formula, system, method, remark, "log10(sr) at 300 °C, with sr the reactive sticking coefficient without blocking by the layer"
the reaction AlI3* → AlI2* + I* on Al-terminated Al3Ti(110) precovered with 6.4 I per nm², 1.4 nm² cell, harmonic transition-state theory on r2SCAN+rVV10//rev-vdW-DF2, "the same calculation in rev-vdW-DF2 missed its lab check on clean surfaces' barriers; the layer has a lower arrangement that the search missed; the surface itself rearranges; the layer rearranges into a higher form than its reference, and a lower one may exist; only an estimate, as no saddle converged; may be too fast, as any rise to the separated fragments isn't counted", -19.4